V$_6$PN$_2$ (P-31m), +6.75% shear strain between [11-20] and [1-100] | MACE-MPA-0 (machine-learned potential) | strain energy 9.381 meV per atom | shear stress 3.745 GPa
NiNaKF$_4$ (Fmm2), -0.5% biaxial strain in the (001) plane | CHGNet 0.3.0 (machine-learned potential) | strain energy 0.202 meV per atom | average in-plane normal stress (+ tensile, − compressive) -0.463 GPa
CdCl$_2$, isolated sheet, -0.8% biaxial strain in its plane | PBE | strain energy 0.676 meV per atom | average in-plane stress σ$_{2D}$ (+ tensile, − compressive) -0.314 N/m
NiCo$_5$Ti$_4$ (P4/mmm), +1% biaxial strain in the (110) plane | PET-OMat-S (machine-learned potential) | strain energy 2.226 meV per atom | average in-plane normal stress (+ tensile, − compressive) 2.734 GPa
Li$_3$Te$_4$TaO$_{12}$ (P1), -2.25% biaxial strain in the (001) plane, other dimensions held | SevenNet-0 (machine-learned potential) | strain energy 2.541 meV per atom | average in-plane normal stress (+ tensile, − compressive) -1.307 GPa
MgZnO2 (P4/mmm), +0.75% biaxial strain in the (001) plane | rigid-ion Morse (force field) | strain energy 1.077 meV per atom | average in-plane normal stress (+ tensile, − compressive) 2.397 GPa
As$_2$Te$_3$, isolated sheet, +1.5% uniaxial strain along a shortest lattice vector, other dimensions held | PBEsol | strain energy 1.277 meV per atom | in-plane uniaxial stress (+ tensile, − compressive) 0.755 N/m
PdCo$_6$ (C2/m), +2.4% biaxial strain in the (001) plane, other dimensions held | PBEsol (remark: doubtful) | strain energy 19.13 meV per atom
Nb$_2$Ta$_2$TiN$_5$ (C2/m), +0.5% biaxial strain in the (001) plane | SevenNet-l3i5 (machine-learned potential) | strain energy 0.696 meV per atom | average in-plane normal stress (+ tensile, − compressive) 2.105 GPa
Ir2Co3Ni (C2/m), +1.2% uniaxial strain along [001] | SevenNet-0 (machine-learned potential) | strain energy 0.971 meV per atom | uniaxial stress σ (positive in tension) 2.078 GPa
MoWS$_2$Se$_2$ (P-6m2), +1% uniaxial strain along [1-100], other dimensions held | rev-vdW-DF2 | strain energy 1.110 meV per atom | uniaxial stress σ (positive in tension) 2.025 GPa
VNb$_3$Se$_6$ (P6$_3$22), +2.25% uniaxial strain along [1-100] | PET-OMat-S (machine-learned potential) | strain energy 3.980 meV per atom | uniaxial stress σ (positive in tension) 2.802 GPa
AlCl3 (C2/m), -2.25% biaxial strain in the (001) plane, other dimensions held | PBE+D3(BJ) | strain energy 7.515 meV per atom | average in-plane normal stress (+ tensile, − compressive) -2.405 GPa
GeSc$_2$S$_2$Te$_2$, isolated sheet, -1% biaxial strain in its plane | PBEsol | strain energy 2.175 meV per atom | average in-plane stress σ$_{2D}$ (+ tensile, − compressive) -1.773 N/m
Fe$_3$Zr$_2$Ge (P6$_3$/mmc), +2% uniaxial strain along [0001] | SevenNet-0 (machine-learned potential) | strain energy 2.891 meV per atom | uniaxial stress σ (positive in tension) 3.080 GPa
Ti$_3$HfO$_8$ (Cmmm), -0.75% uniaxial strain along [010] | PET-OMat-S (machine-learned potential) | strain energy 0.788 meV per atom | uniaxial stress σ (positive in tension) -3.011 GPa